BaClSe2Y (P4/mmm, tetragonal) was studied in DFT-r2SCAN, where its bulk modulus B0 equals 49 GPa. Nb2TaW6 (C2/m, monoclinic) was studied in PET-OMat-S (machine-learned potential), where its bulk modulus B0 equals 253 GPa. MgSc2ZrO6 (R3) was studied in MACE-MPA-0 (machine-learned potential), where its bulk modulus B0 equals 153 GPa. Within HSE06+D3, GaInS2 (P3m1, trigonal) (at the lattice parameters of InGaSe2) is found to have a bulk modulus B0 of 11 GPa.